DFT results

According to DFT-r2SCAN, rhombohedral HfTiC2 in R-3m has a smallest principal plasma frequency of 3.74 eV, an ωp (maximum over directions) of 3.89 eV, a plasma frequency ωp along a of 3.74 eV, a b-axis plasma frequency of 3.74 eV, an ωp (E ∥ c) of 3.89 eV and a r.m.s. velocity on the Fermi surface of 7.12 10⁵ m/s.
According to r²SCAN+rVV10, rhombohedral In3Te4 in R-3m has a smallest principal plasma frequency of 1.62 eV, an ωp (maximum over directions) of 3.76 eV, a plasma frequency ωp along a of 3.76 eV, a b-axis plasma frequency of 3.76 eV, an ωp (E ∥ c) of 1.62 eV and a r.m.s. velocity on the Fermi surface of 8.26 10⁵ m/s.
According to DFT-r2SCAN, CuAl2-type FeGe2 has a smallest principal plasma frequency of 2.19 eV, an ωp (maximum over directions) of 2.30 eV, a plasma frequency ωp along a of 2.30 eV, a b-axis plasma frequency of 2.30 eV, an ωp (E ∥ c) of 2.19 eV and a r.m.s. velocity on the Fermi surface of 4.43 10⁵ m/s.
According to DFT-r2SCAN, tetragonal HfCuSi2 in P4/nmm has a smallest principal plasma frequency of 3.67 eV, an ωp (maximum over directions) of 4.78 eV, a plasma frequency ωp along a of 4.78 eV, a b-axis plasma frequency of 4.78 eV, an ωp (E ∥ c) of 3.67 eV and a r.m.s. velocity on the Fermi surface of 5.78 10⁵ m/s.
At the DFT-r2SCAN level, Ta4W in I4/m shows a smallest principal plasma frequency of 5.94 eV, an ωp (maximum over directions) of 7.44 eV, a plasma frequency ωp along a of 5.94 eV, a b-axis plasma frequency of 5.94 eV, an ωp (E ∥ c) of 7.44 eV and a r.m.s. velocity on the Fermi surface of 5.30 10⁵ m/s.
At the r²SCAN+rVV10 level, 1T-CrSe2 shows a smallest principal plasma frequency of 3.24 eV, an ωp (maximum over directions) of 4.28 eV, a plasma frequency ωp along a of 4.28 eV, a b-axis plasma frequency of 4.28 eV, an ωp (E ∥ c) of 3.24 eV and a r.m.s. velocity on the Fermi surface of 4.97 10⁵ m/s.
At the DFT-r2SCAN level, hexagonal SrNi2Ge in P63/mmc shows a smallest principal plasma frequency of 1.56 eV, an ωp (maximum over directions) of 6.31 eV, a plasma frequency ωp along a of 6.31 eV, a b-axis plasma frequency of 6.31 eV, an ωp (E ∥ c) of 1.56 eV and a r.m.s. velocity on the Fermi surface of 6.05 10⁵ m/s.